Calculated properties

Crystal; System; Method; Remark; Result
fluorinated wurtzite ZnO(10-10), with 11.9 F per nm²; Cl atom (bonded to Hf, and to Zn of the surface) of intact adsorbed HfCl4, coverage 0.75 per nm²; HSE06 ΔSCF on r²SCAN+rVV10 geometries; "not checked against measurements; the surface is metastable, as it has a lower form; at best metastable, as a reacted form is lower; a bond of the surface opens"; Cl 2p3/2 XPS chemical shift referenced to the Cl atom bonded to Hf in the free HfCl₄ molecule -0.18 eV
pristine (001) facet of m-HfO₂; "Cl atom (bonded to Ta, and to Hf of the surface; Cl-Ta 2.41 Å, Cl-surface Hf 2.79 Å) of intact adsorbed TaCl5, θ = 0.95 nm⁻²"; r²SCAN ΔSCF on r²SCAN+rVV10 geometries; "not checked against measurements; the surface is metastable, as it has a lower form; at best metastable, as a reacted form is lower"; "Cl 2p3/2 binding energy shift with respect to the mean Cl bonded to Ta in the free TaCl₅ molecule (5 atoms) -0.73 eV; ΔBE_i(Cl 2p3/2) vs. gas-phase TaCl₅ (Cl bonded to Ta), mean over 5 such atoms 0.42 eV; ΔBE_final(Cl 2p3/2) vs. Cl bonded to Ta in gas-phase TaCl₅, averaged over 5 atoms of this kind -1.15 eV"